We ran rev-vdW-DF2 on the reaction SiH3N(CH3)2* → SiH2N(CH3)2* + H* on Co/Si-terminated CoSi(100) precovered with 3.4 CO per nm² (1.17 nm² cell) and found that its silicon-hydrogen distance in the activated complex (bond being broken) is 2.35 angstrom, its absolute value of the transition-state imaginary frequency, frozen slab is 356 cm-1, its net Bader charge of the adsorbate at the transition state is -0.15 e and its ZPE correction to the forward barrier is -0.06 eV.